{"formula": "orthorhombic Mg3SeTe2", "sg": "No. 44", "case": "(010) in-plane biaxial strain of +1.5%", "xc": "LAK", "cell volume per atom [Å^3/atom]": 32}
{"formula": "cubic BiZrBaNaO6", "sg": "No. 216", "xc": "MACE-MPA-0 (machine-learned potential)", "cell volume per atom [Å^3/atom]": 15}
{"formula": "orthorhombic Ti2ZrHfSi4", "sg": "No. 47", "case": "at 10 GPa", "xc": "PET-OMat-S (machine-learned potential)", "cell volume per atom [Å^3/atom]": 15}
{"formula": "rhombohedral In2B3N3As2", "sg": "No. 160", "case": "at 4.5 GPa", "xc": "r²SCAN+rVV10", "cell volume per atom [Å^3/atom]": 12}